Calculated properties

Formula; Space group; System; Method; Result
PPd8Zn2; P4/mmm, #123; neutral Pd-on-Zn antisite defect (Pd_Zn), 44-atom supercell; HSE12; density of states within about 0.4 eV of the Fermi energy 0.316 states/eV per atom
AuCMn2; P63/mmc, #194; -; DFT (r2SCAN); "density of states within about 0.4 eV of the Fermi energy 0.368 states/eV per atom; spin polarization P close to the Fermi level -44.63 %; largest local magnetic moment (spin contribution) 2.823 Bohr magnetons"